Compound & Case & Theory & Remark & N-Hf bonds per unit interface area, from electrode N to oxide Hf [per nm²] & avg. N-Hf bond length, electrode-to-dielectric bonds [Å] & Ti-O bonds per unit interface area, from electrode Ti to oxide O [per nm²] & avg. Ti-O bond length, electrode-to-dielectric bonds [Å] \\
\hline
TiN(001)/a-HfO$_{2}$/TiN(001) MIM stack with an additional O areal density of 5.2 nm⁻² & interface ID: 1 & r²SCAN & one small model of the interface & 1.7 & 2.78 & 11.2 & 1.83 \\